Q: What does PET-OMat-S (machine-learned potential) give for tetragonal Al2CuAgSe4 (space group I-42m)?
A: The formation enthalpy is -0.60 eV per atom.

Q: What does LDA give for TaMoCN (space group P3m1)?
A: The density of states within about 0.4 eV of the Fermi energy is 0.331 states/eV per atom.

Task: estimate the r2SCAN+SOC result for the neutral boron vacancy in hexagonal PdPt3CaB (space group P6/mmm) (36-atom supercell, elemental reference states).
Answer: formation energy E_f 1.05 eV

Q: What does AM05 give for SnGe3STe3 (space group Pm) (remark: doubtful: the gap is so narrow that the bands may be inverted)?
A: The electron band mass is 0.23 m_e.